DFT results

RuAsSe (P2₁/c)
functional: r2SCAN+rVV10
calculated Kane parameter E_p for the transition across the lowest direct bandgap: 0.02 eV

LuAcS₃ (Pnma)
functional: r2SCAN
calculated Kane parameter E_p for the transition across the lowest direct bandgap: 0.00 eV

K2NiF4-type caesium tetrachlorocadmate (I4/mmm)
functional: r2SCAN+rVV10
calculated Kane parameter E_p for the transition across the lowest direct bandgap: 1.75 eV

Sr₃P₄ (Fdd2)
functional: r2SCAN+rVV10
calculated Kane parameter E_p for the transition across the lowest direct bandgap: 0.41 eV

sodium cuprate(III) (Cmcm)
functional: r2SCAN
calculated Kane parameter E_p for the transition across the lowest direct bandgap: 0.00 eV

germanium(II) telluride (Cmc2₁)
functional: r2SCAN+rVV10
calculated Kane parameter E_p for the transition across the lowest direct bandgap: 2.61 eV

GeAsS (C2/m)
functional: r2SCAN+D4
calculated Kane parameter E_p for the transition across the lowest direct bandgap: 1.41 eV

Zr₂Se₃S (R3̄m), gap: G0W0, wavelength: 1550, thickness: 500
functional: r2SCAN
calculated Kane parameter E_p for the transition across the lowest direct bandgap: 0.20 eV

CsLuZnTe₃ (Cmcm)
functional: r2SCAN+rVV10
calculated Kane parameter E_p for the transition across the lowest direct bandgap: 0.00 eV
calculated absorption onset offset E_onset − E_g: 0.47 eV

ScSiTe₃ (R3̄)
functional: r2SCAN+rVV10
calculated Kane parameter E_p for the transition across the lowest direct bandgap: 0.19 eV
calculated absorption onset offset E_onset − E_g: 0.43 eV

zinc monoxide
functional: r2SCAN
calculated Kane parameter E_p for the transition across the lowest direct bandgap: 3.18 eV

Li2Mg2S3 (R-3m), gap: HSE06, wavelength: 589, thickness: 500
functional: r2SCAN
calculated Kane parameter E_p for the transition across the lowest direct bandgap: 4.10 eV

KGeSiH (P3̄m1)
functional: r2SCAN
calculated Kane parameter E_p for the transition across the lowest direct bandgap: 13.91 eV
calculated absorption onset offset E_onset − E_g: 0.01 eV

Ba₂AsI (R3̄m)
functional: r2SCAN+rVV10
calculated Kane parameter E_p for the transition across the lowest direct bandgap: 0.40 eV

CaSnSiS₄ (P2₁)
functional: r2SCAN+rVV10
calculated Kane parameter E_p for the transition across the lowest direct bandgap: 0.87 eV

AlSF (P6̄m2), gap: HSE06, wavelength: 589, thickness: 500
functional: PBE
calculated Kane parameter E_p for the transition across the lowest direct bandgap: 0.23 eV

fluorite CdF2 (Fm-3m)
functional: r2SCAN+rVV10
calculated Kane parameter E_p for the transition across the lowest direct bandgap: 0.00 eV

Ca2ZnN2 (I4/mmm)
functional: r2SCAN
calculated Kane parameter E_p for the transition across the lowest direct bandgap: 0.00 eV

germanium(II) sulfide (Imm2)
functional: r2SCAN+D4
calculated Kane parameter E_p for the transition across the lowest direct bandgap: 0.04 eV

monoclinic B2S3 (P21/c)
functional: r2SCAN
calculated Kane parameter E_p for the transition across the lowest direct bandgap: 0.00 eV

Cs₂Sn₂S₅ (P4̄3m), gap: G0W0, wavelength: 589, thickness: 500
functional: r2SCAN+rVV10
calculated Kane parameter E_p for the transition across the lowest direct bandgap: 0.00 eV

tin(II) oxide (P2₁3)
functional: r2SCAN
calculated Kane parameter E_p for the transition across the lowest direct bandgap: 1.74 eV
calculated absorption onset offset E_onset − E_g: 0.03 eV

SrCeN₂ (R3̄m)
functional: r2SCAN
calculated Kane parameter E_p for the transition across the lowest direct bandgap: 0.01 eV
calculated absorption onset offset E_onset − E_g: 0.15 eV

potassium metastannate (Pnma), gap: HSE06, wavelength: 589, thickness: 500
functional: r2SCAN
calculated Kane parameter E_p for the transition across the lowest direct bandgap: 0.64 eV